Computed values

HSE06 gives the (1 0 0) surface of AlSiP$_3$ (Pnma) (11.7 Å film) (remark: doubtful: the cells may differ in a second way, such as a distortion that only some of them made, so their differences needn't come from the stated change) a calculated lowest direct band-gap energy E$_{dir}$ of 1.045 eV.
HSE06 gives a neutral Sc-on-Zn antisite (Sc$_\text{Zn}$) (site 1 of 3) in ScAu$_4$Zn$_3$ (P4/mmm) (32-atom cell, from the pure elements) (remark: doubtful: it includes the strain energy of another functional's geometry) an energy of formation of -0.1 eV.
vdW-DF-cx predicts that Ti substituting for Nb (Ti$_\text{Nb}$) (next to 2 As and 4 P) in TaNb$_3$As$_2$P$_2$ (P1) (1 in 9) (remark: doubtful: it includes the strain energy of another functional's geometry) has a substitution energy E$_{sub}$ of -0.1 eV.
AM05 predicts that Sr2PtPd3Ga4 (P-4m2) has a N(E) within ~0.4 eV of E$_F$ of 0.511 states/eV per atom.